crystal, system, theory, remark, result
O vacancy plus N close to the interface between amorphous HfO2 and a MoS2 monolayer, 1.1 Å into the amorphous HfO2 from interface 1, HISS, one site in one model; a metastable level in HSE06; the same calculation in HSE06 missed its lab check, transition level above valence band of monolayer MoS2 (+2/+1) 0.51 eV
"O vacancy near the interface between amorphous Al2O3 and monolayer MoS2, Al2O3 on top", "3.8 Å into the amorphous Al2O3 from interface 2, at a site bonded to 3 Al", TASK, one site in one model; one charge is only metastable; not converged with the cell's size; the same calculation in HSE06 missed its lab check, transition level above valence band of monolayer MoS2 (+1/0) 2.40 eV
O vacancy plus F close to the interface between amorphous SiO2 and a MoS2 monolayer, 1.8 Å into the amorphous SiO2 from interface 1, r2SCAN+rVV10, one site in one model; one charge is only metastable; includes a wider rearrangement of the stack; the same calculation in HSE06 missed its lab check, transition level above valence band of monolayer MoS2 (0/-1) 2.20 eV